Simulation summary

formula, space group, system, functional, remark, result
SiCl4* on Si-terminated Mo3Si(110) precovered by PF3* at 3.7 nm⁻², -, surface cell area 1.35 nm², r²SCAN+rVV10//rev-vdW-DF2, the same calculation in rev-vdW-DF2 missed its lab check on clean surfaces, ΔE_ads (negative for stable adsorption) -0.57 eV; ΔE_ads relative to the clean surface (positive = weaker adsorption) -0.10 eV
gaseous ZnFBr, -, name: bromofluorozinc, binary-encounter-Bethe (BEB) theory on G0W0 levels//ωB97X-D3(BJ), not checked against measurements, 100 eV total electron ionisation (EI) cross-section 7.82 Å²; 200 eV total electron ionisation (EI) cross-section 6.72 Å²; 500 eV total electron ionisation (EI) cross-section 4.37 Å²; 1000 eV total electron ionisation (EI) cross-section 2.81 Å²
diffusion of the pair of substitutional W and a vacancy on Si sites in bulk C54 TiSi2, -, -, RPBE, not checked against measurements, Em 0.90 eV
In-Ga-O in the amorphous phase (In:Ga at. ratio 3:1), -, "O atom (neighbours Ga at 1.86 Å (which has 5 O), In at 2.02 Å (4 O), In at 2.20 Å (6 O)), pristine, quenched model 7, 1 eV broadening, energies calibrated against the measured ZnO peak", LAK with a full core hole on r²SCAN geometries, such values missed their lab check; a learned potential made the glass, X-ray absorption onset E_onset at the O K edge (0.25 Mb criterion) 531.16 eV; O K-edge XAS centroid (528–548 eV) 538.37 eV; energy position of peak 1 of 4 in the O K-edge X-ray absorption near-edge structure 533.0 eV; energy position of oxygen K-edge XANES peak 2 of 4 535.7 eV; hν at O K-edge XAS peak 3 of 4 537.2 eV; photon energy of the 4th of 4 absorption maxima at the oxygen K edge 540.2 eV
gaseous benzotriazole, -, -, binary-encounter-Bethe (BEB) theory on G0W0 levels//ωB97X-D3(BJ), not checked against measurements, electron energy E_max at peak ionization cross section 77 eV
P-doped 2H-MoSe2 (P63/mmc) with 1% of Se sites substituted (3.2×10²⁰ cm⁻³), -, "layered bulk, periodic dopants (q = 0), undoped r2SCAN+rVV10 cell, w/o SOC", LAK on r²SCAN+rVV10 geometries, "not checked against measurements; the mass is rough, as the band is strongly mixed", "Fermi-surface band velocity as a fraction of the undoped band's, corrected for folding by the dopant superlattice 0.91"
clean CoSi2(111) with the surface stacking sequence Si/Co/Si, -, "reacted SiBr4 (split into Br2Si (on Co and Si) and 2 × Br (on Co and Si)), adsorbed at a surface density of 0.91 × 10¹⁴ per cm²", r²SCAN on r²SCAN+rVV10 geometries, other products may be lower, WF after adsorption 5.09 eV
amorphous-phase Ga2O3, -, "reaction Ga-O + NH3 → Ga-NH2 + H-O of one molecule with one Ga-O bond, in the pre-reaction complex at one representative 1.84 Å Ga–O bond, attacked Ga coordinated by 4 O, leaving O by 3 Ga at 114° and 114° to that bond", r²SCAN+rVV10, a learned potential made the glass; other bonds change too, net Bader charge of the gallium atom under attack 1.90 e; net atomic charge of the leaving O from Bader analysis -1.28 e; net Bader charge on the reacting molecule's N -1.32 e; Bader charge of the transferred hydrogen 0.44 e
rock-salt MgO, -, "boron–fluorine defect pair (B_Mg–F_O), charge +2, Cs symmetry, local vibrational mode: the 3rd highest of 4, mostly of atoms other than the defect's B and F", HSE06 at r²SCAN's lattice, "its lab check passed, but had no case like this", mode frequency (harmonic) 883 cm⁻¹
an extra Pd atom in amorphous HfO2, -, "charge +1, Fermi level at mid-gap, mean over cells' lowest sites", DD-PBE0 on r²SCAN geometries, not checked against measurements; a learned potential made the glass; the glass settled further in some cells, solution energy relative to an isolated Pd atom -1.48 eV
reaction Ni(Me-amd)2(g) + 1/3 Si3H8(g) → NiSi(s) + 2 CH3NC(CH3)NCH2(g) + 7/3 H2(g), -, "Me-amd: N,N'-dimethylacetamidinate", RPBE//rev-vdW-DF2, "this method missed its lab check, putting depositions too far uphill", "electronic contribution to the reaction energy 0.47 eV; ΔG_rxn (200 °C, each gas at 1 bar) -1.72 eV; ΔG_rxn (300 °C, each gas at 1 bar) -2.10 eV; ΔG_rxn (400 °C, each gas at 1 bar) -2.49 eV"
sphalerite SeZn, -, "selenium-on-zinc antisite defect, μ_tot(q = 0) = 0 μB, μ_tot(q = -1) = 1 μB", HISS, "a lower electronic state was found; one vibration describes it poorly; such barriers missed their lab check, and real ones can be far lower", "classical barrier to electron trapping by the defect in charge state 0, from configuration-coordinate curves 0.02 eV; ΔEb for e⁻ capture (Marcus), initial charge state 0 0.02 eV; Marcus-theory energy barrier to hole capture, initial charge -1 0.19 eV"
Si3Ti5, "P63/mcm, hexagonal", "interstitial fluorine atom, most stable position, F coordination: 6 Ti, F source: F2(g)", RPBE on rescaled r²SCAN geometries, not checked against measurements, solution energy without ZPE correction -3.43 eV; zero-point-corrected dissolution energy (zero-point term from r²SCAN) -3.41 eV
Zr/Ru(10-10) (single adatom), -, -, transition-state theory on r²SCAN+rVV10 with PBEsol's prefactor, this method missed its lab check on barriers; the slab's magnetism may be an artefact, hopping rate per path in the easiest direction at 25 °C 5.2e+10 s⁻¹
a single Ir adatom at a close-packed step of Au(100), -, -, RPBE, "the same calculation in r2SCAN+rVV10 missed its lab check on metal adatoms; the adatom is metastable, as it's lower once it enters or rearranges the surface; functionals disagree on its spin", "adatom binding energy at the foot of the step, relative to the free atom (negative if bound) -3.907 eV"
P substituting for Si near the interface between Si4O5N2 and Si(001), -, "1.6 Å from interface 2 in a-Si4O5N2, coordinated by 1 N and 3 O", hybrid DFT (HSE06), one site in one model; this method missed its lab check, "one third of the trace of the 29Si hyperfine tensor A, atom with the most spin, charge state 0 -579.0 MHz"
a-In–Ga–Zn–O with cation ratio In:Ga:Zn = 1:3:6, -, "O atom (bonded to 1 In and 2 Ga; 3.26 Å from the defect) at an O vacancy with one H 2.9 Å away (charge -1; as H on metal; the missing O was bonded to 1 Ga and 3 Zn; the metals nearest to the vacant site are Zn at 1.7 Å, Ga at 1.7 Å, Zn at 1.7 Å, Zn at 2.6 Å and Zn at 2.9 Å)", LAK on r²SCAN geometries, "such values missed their lab check; a learned potential made the glass; metals trap two of the electrons, and in HSE06 such forms are almost never as stable as charge +1", ¹⁷O quadrupolar coupling constant C_Q 4.67 MHz
"La,Mo-codoped polar orthorhombic Hf0.5Zr0.5O2 (Pca2₁) with 12.5% La and 6.25% Mo on the cation sites", -, "stress-free, single Hf13Zr13La4Mo2O64 special quasirandom structure, lowest-barrier path found without constraints for polarization reversal in 32 formula units", DFT-PBEsol, not checked against measurements; the path passes a structure below both polar states; its saddle is one of uniform reversal, polarization switching barrier 5.2 meV per formula unit
amorphous In-Ga oxide (In:Ga = 2:1), -, "O atom (of a hydroxyl; neighbours In at 2.17 Å (which has 6 O), In at 2.20 Å (6 O), In at 2.44 Å (6 O); H at 1.020 Å; 1.02 Å from the defect) at interstitial H (charge +1; as a hydroxyl; nearest metals In at 2.5 Å, In at 2.6 Å, In at 2.8 Å, Ga at 2.8 Å and In at 3.1 Å), 1 eV broadening, energy scale calibrated to ZnO's measured peak", LAK with a full core hole on r²SCAN geometries, not checked against measurements; a learned potential made the glass, cross section at the 1st of 2 maxima in the O K-edge NEXAFS spectrum 0.96 Mb; O K-edge XAS peak cross-section (peak 2 of 2) 1.54 Mb
4H-SiC, P63mc, "N on C's site next to a vacancy of C, on the hexagonal site of C and the quasi-cubic site of C, net spin 0 μB at charge +3 and 1 μB at charge +2, in a metastable form at charge +2", hybrid DFT (HSE06), "the pair isn't bound at some charges; such barriers missed their lab check, and real ones can be far lower", "ΔEb for e⁻ capture (Marcus), initial charge state +3 0.80 eV; classical hole capture barrier at charge +2 from the configuration coordinate diagram 0.12 eV; Marcus-theory energy barrier to hole capture, initial charge +2 0.14 eV"
monolayer CuYP2S6 in the CuInP2S6 structure, -, "with no polar displacement, on the polar form's lattice", DFT (r2SCAN), not checked against measurements, energy difference ΔE vs. the polar structure 228.29 meV per 10-atom cell
wurtzite GaN, -, "manganese–beryllium defect pair (Mn_Ga–Be_i), charge +1, spin 5/2, about Cs symmetry, nucleus: Ga with 4 N at 1.91 to 1.97 Å, 3.21 Å from the atom with the most spin", r²SCAN on HSE06 geometries, -, nuclear quadrupole coupling constant (NQCC) of gallium-69 7.45 MHz; Voronoi spin population of the atom 0.011 electrons
a-In–Ga–Zn–O with cation ratio In:Ga:Zn = 1:4:1, -, "O atom (bonded to 1 In and 2 Ga; 3.67 Å from the defect) at interstitial H (charge -1; as H on metal; nearest metals Ga at 1.8 Å, In at 1.9 Å, Ga at 2.8 Å, Ga at 3.0 Å and Zn at 3.2 Å)", LAK on r²SCAN geometries, such values missed their lab check; a learned potential made the glass; usually not the lowest form at this charge, ¹⁷O quadrupolar coupling constant C_Q 5.08 MHz
"gas-phase reaction of the precursor Pt(CH3)2(cod) with the co-reactant PH3, giving PtH(CH3)2(PH2)(cod) by oxidative addition", -, "cod: 1,5-cyclooctadiene", r²SCAN-D4//ωB97X-D3(BJ), "the same calculation in ωB97M-V missed its lab check on transition metals' reaction enthalpies; a species has a lower, rearranged form; the path may end in a higher isomer of the product", ΔHr(T = 298 K) 38.3 kJ mol⁻¹
(21-33) twin interface in AlB2-type TiB2, -, -, r²SCAN + Landauer transport, this method missed its lab check on pure metals' clean boundaries, specific resistance 4.50 fΩ m²; mean probability of electron backscattering at the interface 59.6 %; Landauer conductance divided by cross-sectional area 0.1324 ×10¹⁵ S/m²
clean (-111) face of ZrO2 in the monoclinic phase, -, "surface Zr atom (bonded to 6 O, and to N of the adsorbate; 0.9 Å below the adsorbate-free surface's top heavy atom; one of 2 alike) beside intact adsorbed SiH(NMe2)3, adsorbed at a surface density of 0.75 × 10¹⁴ per cm²", PBEsol ΔSCF on r²SCAN+rVV10 geometries, "its lab check passed, but had no case like this; its calibration, in a metal, may not carry over; less sure, as electrons probably drifted into a level that the hole pulls down; less sure for a transition metal in a compound", "Zr 3d5/2 binding energy (referenced to the vacuum level of the adsorbate-free surface, calibrated to one measured line) 186.15 eV"
monoclinic HfO2, -, "titanium–lithium defect pair (Ti_Hf–Li_i), charge -1, spin 1, about C1 symmetry, nucleus: O with 1 Li at 2.14 Å, 3 Hf at 2.16 to 2.22 Å and 1 Ti at 2.29 Å, 2.29 Å from the atom with the most spin", hybrid DFT (HSE06), -, ¹⁷O A_iso 1.07 MHz; ¹⁷O anisotropic HFCC A_aniso (A∥ = A_iso + 2A_aniso) -0.79 MHz; oxygen-17 quadrupole coupling constant (QCC) 0.79 MHz; EFG asymmetry parameter η 0.33; Voronoi spin population of the atom 0.027 electrons; net p-electron spin within the atom's projector augmented-wave sphere 0.002 electrons
the gas-phase ligand exchange AlH(C2H5)2 + SiH4 → AlH2(C2H5) + SiH3CH2CH3, -, -, ωB97M-V//ωB97X-D3(BJ), -, Eckart tunnelling correction κ for the highest-energy TS at 100 °C 1.1; Eckart tunnelling correction κ for the highest-energy TS at 200 °C 1.1; Eckart tunnelling correction κ for the highest-energy TS at 300 °C 1; Eckart tunnelling correction κ for the highest-energy TS at 400 °C 1
decomposition of adsorbed Rh(acac)3 to adsorbed Rh(acac)2 and adsorbed acetylacetonate on the rhodium (111) surface precovered with 11.4 aluminum atoms per square nanometer, -, "1.57 nm² cell, acac: acetylacetonate", harmonic transition-state theory on r²SCAN+rVV10//rev-vdW-DF2, "the same calculation in rev-vdW-DF2 missed its lab check on clean surfaces' barriers; the surface itself rearranges; the layer has a lower arrangement that the search missed; the barrier may be far too high, as the path may not begin at the reactant's lowest pose; the search may have missed a lower arrangement of the layer; the path may rise further; only an estimate, as no saddle converged; the slab's lower magnetic state isn't used; may be too fast, as any rise to the separated fragments isn't counted; further bonds break past the saddle", "200 °C forward rate constant, log10(k/s⁻¹) -24.5; 300 °C forward rate constant, log10(k/s⁻¹) -17.4; 400 °C forward rate constant, log10(k/s⁻¹) -12.4"
"F2 adsorbed on fluorinated anatase TiO2(101), with 5.2 terminal F and 5.2 bridging F per nm²", -, "coverage 0.86 per nm², intact", RPBE-D3//r²SCAN+rVV10, "not checked against measurements; at best metastable, as a reacted form is lower in r2SCAN+rVV10", binding energy to the surface (negative if bound) -0.05 eV
"single copper adatom at an A-type step, with its square microfacet, on Mg(0001)", -, -, transition-state theory on RPBE with r²SCAN+rVV10's prefactor, "the same calculation in r2SCAN+rVV10 missed its lab check on barriers; the adatom is metastable, as it's lower once it enters or rearranges the surface; only a scale, as the barrier is under 3 kT", terrace diffusion hop rate per path at 25 °C 5.1e+11 s⁻¹; terrace diffusion hop rate per path at 100 °C 6e+11 s⁻¹; terrace diffusion hop rate per path at 250 °C 7.3e+11 s⁻¹; terrace diffusion hop rate per path at 400 °C 8.1e+11 s⁻¹
reaction Ru(acac)2(CO)2* → Ru(CH3C(O)CHC(CH2)O)(acac)(CO)2* + H* on Al/Ru-terminated RuAl(110), -, acac: acetylacetonate, harmonic transition-state theory on RPBE//rev-vdW-DF2, "the reactant is unbound in this method, so this means little", "200 °C forward rate constant, log10(k/s⁻¹) 12.5; 300 °C forward rate constant, log10(k/s⁻¹) 12.6; 400 °C forward rate constant, log10(k/s⁻¹) 12.7"